At the r2SCAN level, Ru at the Σ13 (431)[-111] symmetric tilt grain boundary in fcc Cu (substituting for Cu, 1.02 solute atoms per nm²) shows a min. Ru-Cu interatomic distance, d<sub>min</sub> of 2.52 Å, a net atomic charge of the Ru solute from Bader analysis of -0.13 e and a solute-induced expansion normal to the boundary (relative to the clean boundary) of 0.00 Å.